Calculated properties

compound & symmetry & case & functional & result \\
\hline
TaSiC$_2$ & P3m1 & +0.8% (0001) biaxial strain & r2SCAN & lattice constant a 3.248 Å; lattice constant c 27.18 Å; density 7.791 g/cm³; mean distance to the nearest neighbour 1.966 Å; shortest distance from Ta to its first shell of neighbours 2.040 Å; longest distance from Ta to its first shell of neighbours 2.210 Å \\
C$_5$H$_5$NTe$_3$ & P$\bar{1}$ & +2.4% (001) biaxial strain & r2SCAN+D3(BJ) & lattice constant a 4.573 Å; lattice constant b 7.380 Å; lattice constant c 13.37 Å; density 3.586 g/cm³; mean distance to the nearest neighbour 1.395 Å; shortest distance from C to its first shell of neighbours 1.086 Å \\
ordered ZrSb$_{0.5}$P$_{0.5}$ & P6$_3$/mmc & - & r2SCAN & lattice constant a 3.844 Å; lattice constant c 13.32 Å; density 6.532 g/cm³; mean distance to the nearest neighbour 2.696 Å \\
Zr$_6$AuSn & Pm$\bar{3}$ & - & r2SCAN & lattice constant a 5.563 Å; density 8.325 g/cm³; mean distance to the nearest neighbour 2.818 Å \\
W2RuCo5 & Amm2 & -3% uniaxial strain along [010] & r2SCAN & lattice constant a 4.137 Å; lattice constant b 4.990 Å; lattice constant c 8.997 Å; density 13.65 g/cm³; mean distance to the nearest neighbour 2.472 Å; shortest distance from W to its first shell of neighbours 2.495 Å \\
Ag$_4$Au$_5$Cu & P2/m & - & r2SCAN & lattice constant a 7.090 Å; lattice constant b 2.903 Å; lattice constant c 8.398 Å; density 14.58 g/cm³; mean distance to the nearest neighbour 2.778 Å; β of the conventional cell 102.8 ° \\
L12 VPd$_3$ & - & - & r2SCAN & lattice constant a 3.877 Å; density 10.55 g/cm³; mean distance to the nearest neighbour 2.741 Å; shortest distance from Pd to its first shell of neighbours 2.741 Å; longest distance from Pd to its first shell of neighbours 2.741 Å \\
AuAsSe & P2$_1$/m & at 6 GPa & r2SCAN & lattice constant a 3.877 Å; lattice constant b 3.703 Å; lattice constant c 8.066 Å; density 10.07 g/cm³; mean distance to the nearest neighbour 2.549 Å; change in volume -7.465 % \\